DFT results

compound, symmetry, system, experimental value, method, remark, result
NaK2AsBr2Cl4, No. 139, -, -, r2SCAN+rVV10, -, formation enthalpy -1.60 eV atom⁻¹
Al2In4As3Sb3, No. 156, -, -, MACE-MPA-0 (machine-learned potential), -, formation enthalpy -0.19 eV atom⁻¹
La2SmO4Br, No. 123, -, -, DFT (PBEsol), without LO-TO splitting, ω_max(Γ) 526 cm-1
Ni4CaS2O6, No. 164, -, -, DFT (PBEsol), -, Hill shear modulus 32.26 GPa; Young's modulus (Voigt–Reuss–Hill average) 83.84 GPa; maximum zone-centre phonon frequency ω_max of the modelled cell 559.5 cm-1; maximum site-projected spin moment 0.401 μ_B; Poisson's ratio (Hill) 0.299; isotropic aggregate V_P 4.963 km s⁻¹
WTaSi2C4, No. 156, -, -, HSE06 hybrid DFT, -, cell volume per atom 11.8 Å^3/atom
BaHOBr, P63mc, -, -, rMGGAC, -, calculated lowest direct band-gap energy E_dir 5.810 eV
NbGaMg4O8, No. 216, -, -, r2SCAN meta-GGA, -, formation enthalpy -2.87 eV atom⁻¹
GaSbO4, No. 12, -, -, SCAN+rVV10, doubtful: it includes the strain energy of another functional's geometry, formation enthalpy -1.73 eV atom⁻¹
HgBeMg2Te4, No. 111, -, -, DFT (PBEsol), doubtful, average electron effective mass 0.12 mₑ
zinc blende ZnS, -, "+1% biaxial strain in (111), no Poisson relaxation", "unstrained ZnS (sphalerite, F-43m): band gap 3.7 eV (0 K)", MS-PBEl, -, calculated lowest direct band-gap energy E_dir 2.371 eV
Cu2ZrSe3, C2/m, -, -, r2SCAN meta-GGA, -, mean bond length between the Zr site and its 9 nearest neighbours 2.800 Å
Rb4I3BrF4, Amm2, -, -, AM05, -, average electron effective mass 0.85 mₑ
In5PAs2Sb2, No. 44, applied [100]–[001] shear of +3.6%, -, r2SCAN meta-GGA, -, softest optical mode frequency at q = 0 (negative if unstable) 40.06 cm-1
SnGe4, R3m, -0.8% uniaxial strain along [0001], -, revTPSS, -, density of states within about 0.2 eV of the Fermi energy 0.043 states/eV per atom
MnNb4, No. 87, "(001) biaxial strain, ε = +3%", -, HSE06 hybrid DFT, -, softest optical mode frequency at q = 0 (negative if unstable) 149.8 cm-1
CrNb2CN2, Immm, -1.5% biaxial strain in the (010) plane, -, r2SCAN meta-GGA, doubtful, strain energy per atom 9.391 meV per atom